DFT results

Formula	Symmetry	System	experiment	Theory	Remark	Result
NaAuClI	Pmm2, no. 25	-	-	PBE+D3(BJ)	-	formation energy from the elements -0.8 eV/atom
rocksalt lithium hydride	-	ε_biax = -2% in the (001) plane	unstrained LiH (rock-salt, Fm-3m): density = 0.77 g/cm³	GGA-PBEsol	-	theoretical density 0.873 g/cm3; average nearest-neighbor distance 1.947 Å; minimum first-shell distance around Li 1.947 Å; maximum distance from Li to its first-shell neighbors 1.995 Å; strain perpendicular to the (001) plane 0.439 %
rock-salt AgCl	Fm-3m	at 1 GPa	-	GFN1-xTB (tight binding)	doubtful	hole effective mass (harmonic mean over directions) 0.924 m_0
Al3NP2	P3m1, no. 156	-	-	WC	-	calculated energy band gap 0.0 eV
YScAlN3	P3m1	-	-	GGA-PBEsol	-	lowest ω_opt(Γ) (< 0 if imaginary) 146.5 1/cm
Cd5ZnS3Se3	P3m1, no. 156	-	-	r²SCAN	-	formation energy from the elements -0.8 eV/atom
Cr2CN	P-6m2	+2.4% biaxial strain in the (10-10) plane	-	GGA-PBEsol	-	unit cell dimension c 10.56 Å; theoretical density 6.563 g/cm3; average nearest-neighbor distance 2.015 Å; minimum first-shell distance around Cr 1.992 Å; maximum distance from Cr to its first-shell neighbors 2.056 Å; strain perpendicular to the (10-10) plane -1.222 %
InGa3P2As2	Pmm2, no. 25	ε_biax = +0.5% in the (001) plane	-	PBE0@PBE	-	calculated E_g^dir 2.083 eV
HfW2ZrO8	P2/m, no. 10	-	-	GGA-PBE	-	density of states within about 0.4 eV of the Fermi energy 0.516 states/eV per atom
SrLaVO4	Aem2, no. 39	-	-	PBE+U	-	magnetization M 0.3 μB per atom
FePt2Co	Pmmm	-	-	PET-OMat-S (machine-learned potential)	-	formation energy from the elements -0.2 eV/atom
MnFeTi2O6	R3, no. 146	-	-	SevenNet-l3i5 (machine-learned potential)	-	lowest ω_opt(Γ) (< 0 if imaginary) 101.1 1/cm
Co3NiSi8	Pm-3m	at 4 GPa	-	GGA-PBEsol	-	calculated energy band gap 0.0 eV
RuCoPtNi	Pmmm, no. 47	-	-	GGA-PBEsol	-	density of states within about 0.2 eV of the Fermi energy 1.600 states/eV per atom; spin polarization ratio near the Fermi energy -9.35 %; maximum local spin moment 1.364 μB
willemite-II silicon nitride	-	-	-	PW91	-	lowest ω_opt(Γ) (< 0 if imaginary) 276.8 1/cm
In4N3As	Pmm2, no. 25	-	-	GGA-PBEsol	-	formation energy from the elements 0.1 eV/atom